DFT results

Ag2MgGeO4 (I-4, #82)
functional: HSE06
net magnetic moment: 0.00 μB per atom

(01-15) Tm3S2 surface (R-3m, #166)
functional: r2SCAN
remark: on (01−15), next to Tm
barrier to splitting adsorbed NH3 in r2SCAN: 0.81 eV
energy of NH3's fragments side by side in r2SCAN: -2.81 eV